Al(C2H5)3 adsorbed on Al-terminated θ-CuAl2(001) precovered with 1.1 dmap per nm², 1.83 nm² cell, dmap: 1-dimethylamino-2-propoxide by rev-vdW-DF2 (remark: this method missed its lab check on clean surfaces; it may split as it lands) -> adsorption energy E_ads (negative = bound) -1.31 eV
gas-phase dissociative ionization e⁻ + HNEt2 → CH3CH2NHCH2CH2⁺ (rearranged) + H + 2 e⁻, parent molecule: diethylamine by PBE0-D3(BJ)//ωB97X-D3(BJ) -> E_th (thermochemical, 0 K) 8.95 eV
cubic platinum (space group Fm3̄m, #225), unsupported Ø 0.46 nm nanowire with [110] axial orientation, made, 3 atoms per unit cell, T = 300 K, transport along the wire axis by r²SCAN on rescaled PBEsol geometries (remark: not checked against measurements; functionals differ widely on its moments; its moments gain little, and may vanish with more k-points; another spin state competes) -> G_ball (ΔE_F = -0.2 eV) 4.30 G₀, G_ball (ΔE_F = -0.1 eV) 4.20 G₀, G_ball (ΔE_F = +0.1 eV) 4.08 G₀, G_ball (ΔE_F = +0.2 eV) 4.29 G₀
free-standing HfO₂ slab (parent phase: polar orthorhombic Pca21, orientation: (100), cation layers: 6), polar c axis, coverage of 3 H₂O per 25 Å² on each face by one-shot HSE06 on r²SCAN+rVV10 orbitals and geometries (remark: not checked against measurements; some molecules are loosely bound and turn easily; sensitive to the arrangement of H) -> Δ(E_vac − E_VBM) relative to the bare film (bulk VBM, mean of the two faces) -1.63 eV
cleavage of the Si–N bond by aqueous OH⁻ in the Si(OH)₃-N(CH₃)₂ cluster model of SiCN, 3 additional explicit waters, etchant concentration 1 mol/L, direct mechanism with no adduct formation, alternative to the lowest-energy path located by LC-ωPBE-D3(BJ)/SMD//B3LYP-D4 (remark: this method missed its lab check; ωB97M-V's Si-N barriers are far below those from measured etch rates) -> overall free-energy barrier ΔG‡ (25 °C, largest climb from the reactants or any earlier minimum) 64.5 kJ/mol
CoO(acac)* → CoO* + acac* on Co(0001), acac: acetylacetonate by rev-vdW-DF2 (remark: this method missed its lab check; the saddle has no imaginary mode on a rigid slab) -> activation energy (E_a) relative to the adsorbed reactant state 0.78 eV
otherwise H-covered Si(001)-2×1, reaction I* + H* → HI(g) (recombinative desorption) at the two atoms of one dimer (Ge-I and Ge-H), 2.36 nm² cell by rev-vdW-DF2//r²SCAN+rVV10 (remark: not checked against measurements; a structure isn't fully relaxed) -> E_rxn, adsorbed final state, no desorption 2.23 eV, product desorption energy -0.04 eV
amorphous 2:3:1 indium-gallium-zinc oxide, O atom (bonded to 1 In and 2 Ga; 3.07 Å from the defect) at an O vacancy holding one H (charge -1; as H on metal; the missing O was bonded to 1 In, 2 Ga and 1 Zn; nearest metals Zn at 1.5 Å, Ga at 1.8 Å, Ga at 2.1 Å, Zn at 2.6 Å and In at 3.6 Å) by HSE06 on r²SCAN geometries (remark: such values missed their lab check; a learned potential made the glass; metals trap two of the electrons, and in HSE06 such forms are almost never as stable as charge +1) -> C_Q(¹⁷O) 5.55 MHz
gas-phase dissociative ionization e⁻ + PhNHMe → Ph + NHMe⁺ (rearranged) + 2 e⁻, parent molecule: N-methylaniline by PBE0-D3(BJ)//ωB97X-D3(BJ) -> E_th (thermochemical, 0 K) 10.31 eV
amorphous SiO2 with 4.1 OH per nm², MoCl5 adsorbed on a full inhibitor layer of trimethoxy(propyl)silane (bound by Si(nPr)(OMe)3 + H* → SiC5H13O2* + CH4O; 2.8 per nm²), less one molecule per cell,, 1.45 nm² cell, gas at 10 Pa by transition-state theory on HSE06-D3(BJ)//r²SCAN+rVV10 (remark: not checked against measurements; one patch of a glass that a learned potential made; the slab has a lower form; with estimated vibrations) -> log10 θ_mol,eq (fractional, non-reactive) at 400 °C -5.1
first transition state in the aqueous cleavage of the Ge-O bond of GeH(GeH3)2-OH (a cluster model of germanium) by H2O2 (keeping its O-O bond), 3 further explicit waters, etchant at 1 mol/L, associative path; at this point: Ge-O forms and 2 H transfers by B3LYP-D4/C-PCM -> d(Ge–O) for the bond to the leaving group 1.997 Å, absolute value of the imaginary frequency 100 cm-1, length of the forming Ge–O bond 2.172 Å, attack angle relative to the bond to the leaving group 165 deg
polar orthorhombic (Pca21) HfO₂ with Dy on 6.25% of the cation sites and compensating vacancies on 1.56% of the O sites, stress-free, one Hf₃₀Dy₂O₆₃ SQS, monodomain, 1 = long axis, 3 = polarization direction with fluorite as the nonpolar reference by PBEsol (remark: not checked against measurements) -> second-order elastic constant C11 370 GPa, second-order elastic constant C22 379 GPa, second-order elastic constant C33 375 GPa, second-order elastic constant C23 127 GPa, second-order elastic constant C13 117 GPa, second-order elastic constant C12 148 GPa